Simulation summary

| Crystal | System | Functional | Remark | Result |
|---|---|---|---|---|
| splitting of the Zn(OH)(H2O)2-OZn(OH)(H2O)2 cluster at its Zn-O linkage by HF2⁻ in aqueous medium (model for IGZO, ITO and other In, Ga, Zn or Sn oxides) | 3 further explicit waters, etchant at 1 mol/L, an alternative to the lowest path found, a path on which the metal first binds the new group | ωB97M-V/SMD//B3LYP-D4 | this method missed its lab check; the metal has fewer neighbors than in many solids, so may react far more easily than its film; the metal may hold too few waters; ωB97M-V's barriers on metals are below measured ones; forms with a further bridge, which can be much lower, were left out | effective activation Gibbs energy at 25 °C (maximum rise above the lowest preceding minimum, reactants included) 52.0 kJ mol⁻¹ |
| aqueous cleavage of the B-O bond of B(OH)2-OSi(OH)3 (a cluster model of borosilicate glass) by NH2OH (by its O) | 3 further explicit waters, etchant at 1 mol/L, associative path | r2SCAN-D4/SMD//B3LYP-D4 | this method missed its lab check | effective activation Gibbs energy at 25 °C (maximum rise above the lowest preceding minimum, reactants included) 46.7 kJ mol⁻¹; log10 of the per-bond transition state theory rate in s⁻¹ at 25 °C in 1 M etchant 4.6 |
| Si-Si bond cleavage by aqueous OH⁻ in the Si(OSiH3)3-SiH3 cluster model of silicon beneath its native oxide | 3 further explicit waters, etchant at 1 mol/L, associative path | ωB97M-V/C-PCM//B3LYP-D4 | this method missed its lab check | effective activation Gibbs energy at 25 °C (maximum rise above the lowest preceding minimum, reactants included) 48.0 kJ mol⁻¹; log10 of the per-bond transition state theory rate in s⁻¹ at 25 °C in 1 M etchant 4.4 |
| aqueous-phase Si–N bond cleavage by H2O, aided by F⁻, in the SiN_x model cluster SiF3-N(SiH3)2 | 3 further explicit waters, etchant at 1 mol/L, a second alternative to the lowest path found, associative path | PBE0-D3(BJ)/SMD//B3LYP-D4 | this method missed its lab check; rough, as a constrained structure stands in for a saddle; ωB97M-V's Si-N barriers are far below those from measured etch rates | effective activation Gibbs energy at 25 °C (maximum rise above the lowest preceding minimum, reactants included) 67.2 kJ mol⁻¹ |
| OH⁻ attack on a Ge(OH)F2-OGe(OH)3 cluster representing GeO2 with Ge–O bond rupture in aqueous medium | 3 further explicit waters, etchant at 1 mol/L, an alternative to the lowest path found, associative path | PBE0-D3(BJ)/SMD//B3LYP-D4 | this method missed its lab check | effective activation Gibbs energy at 25 °C (maximum rise above the lowest preceding minimum, reactants included) 57.9 kJ mol⁻¹ |
| aqueous reaction of H2SO4 with SiF3–N(SiH3)2 (a molecular model of silicon nitride) to cleave the Si–N linkage | 3 further explicit waters, etchant at 1 mol/L, its parts already together, associative path | LC-ωPBE-D3(BJ)/SMD//B3LYP-D4 | this method missed its lab check; ωB97M-V's Si-N barriers are far below those from measured etch rates | effective activation Gibbs energy at 25 °C (maximum rise above the lowest preceding minimum, reactants included) 52.4 kJ mol⁻¹; log10 of the Eyring rate constant per bond (s⁻¹) at 25 °C and 1 M preassociated etchant 3.6 |
| Si etch reaction in which HF(aq) and H3O⁺(aq) cleave the Si-Si bond of the model cluster Si(SiH3)2(OH)-SiH3 | 3 further explicit waters, etchant at 1 mol/L, its parts already together, an alternative to the lowest path found, direct path with no adduct | LC-ωPBE-D3(BJ)/SMD//B3LYP-D4 | this method missed its lab check; a structure keeps a stray imaginary mode | effective activation Gibbs energy at 25 °C (maximum rise above the lowest preceding minimum, reactants included) 146.4 kJ mol⁻¹ |
| breaking of the Si–N bond of Si(OH)2-NH by a water molecule with the aid of H3PO4 in aqueous medium (silicon nitride modeled as the ring cluster Si(OH)2NH(SiH2NH)3) | 3 further explicit waters, etchant at 1 mol/L, associative path | ωB97M-V/C-PCM//B3LYP-D4 | this method missed its lab check; ωB97M-V's Si-N barriers are far below those from measured etch rates | effective activation Gibbs energy at 25 °C (maximum rise above the lowest preceding minimum, reactants included) 65.2 kJ mol⁻¹; log10 of the per-bond transition state theory rate in s⁻¹ at 25 °C in 1 M etchant 1.4 |